RhCoSi4 (space group #123) by DFT (PBEsol) (remark: doubtful: the cell and its end members may not have kept one structure) → ΔE_mix vs. Fm-3m CoSi2 and Fm-3m RhSi2 -2.425 meV atom⁻¹